Calculated properties

PBEsol at r2SCAN's lattice predicts that F_i-P_Si in α-quartz silicon(IV) oxide (charge state +1, C1 symmetry) has a mean distance from P to 4 O neighbours (for the defect's P) of 1.537 Å and a bond length F-Si (at the defect) of 1.673 Å.
RPBE at r2SCAN's lattice predicts that P on Hf's site in monoclinic HfO2 in P21/c (charge +1, C1 symmetry) has a mean distance from P to 4 O neighbours (for the defect's P) of 1.578 Å.